r²SCAN+rVV10 predicts that SnNaTeSe [R3m] (8 GPa) has a density of states within about 0.2 eV of the Fermi energy of 0.329 states/eV per atom and an avg. Fermi velocity vF of 5.595 10⁵ m/s.
DFT (PBE) predicts that GeHf5N8 [Pm] has an average of the 4 shortest interatomic distances from the Hf site of 2.074 Å.
PET-MAD-S 1.6 (machine-learned potential) gives ordered Si₀.₅Ge₀.₅ [P6₃mc] (P63mc symmetry prior to optimization) a formation energy of 0.0 eV atom⁻¹.
revTPSS predicts that Sn3Ge4Si3 [Cm] has a formation energy of 0.1 eV atom⁻¹.
rev-vdW-DF2 gives 1T-ZrSe2 [P-3m1] a bulk elastic modulus of 33 GPa.
DFT-LDA predicts that Pd₂InAs [Pmn2₁] has a volume of 17 Å³/atom.
DFT (PBEsol) predicts that HAlO₂ [Pa3̄] (+1.6% [001] uniaxial strain) has a hole effective mass (harmonic mean over directions) of 1.066 m₀, an energy difference ΔE with respect to the unstrained lattice of 2.039 meV per atom and an applied uniaxial stress (σ > 0 for tension) of 6.093 GPa.
LAK predicts that Ta₂NbN₃ [P3m1] (remark: doubtful: it includes the strain energy of another functional's geometry) has a formation energy of -0.9 eV atom⁻¹.
DFT (PBE) gives SrTiNi₂Sb₂ [R3m] a density of states within about 0.2 eV of the Fermi energy of 0.322 states/eV per atom.
HSE06 hybrid DFT gives MgNiTi2O6 [R3] (+2% biaxial strain in the (0001) plane) a magnetic moment per atom of 0.2 μ_B/atom.
DFT (PBEsol) predicts that SnGeSiN4 [Cm] (-0.5% biaxial strain in the (001) plane) has a volume of 10 Å³/atom.
r2SCAN meta-GGA predicts that CsCl-type YMg has a density of states within about 0.2 eV of the Fermi energy of 1.119 states/eV per atom and an avg. Fermi velocity vF of 3.444 10⁵ m/s.
DFT (PBEsol) predicts that clinopyroxene CaCoSi₂O₆ (-2% [010] uniaxial strain) has a magnetic moment per atom of 0.3 μ_B/atom.
PBE+D3(BJ) gives ordered GaTe₀.₅Se₀.₅ [P3̄m1] a frequency of the lowest Γ-point optical mode (negative values denote imaginary frequencies) of 12.70 1/cm.
optB88-vdW predicts that RuPtIr₂Si₈ [P2/m] (2.5 GPa) has a volume of 16 Å³/atom.
DFT (PBEsol) predicts that Ta₃Nb₃AsP₅ [Cm] (-3.6% [001] uniaxial strain) has a volume of 16 Å³/atom.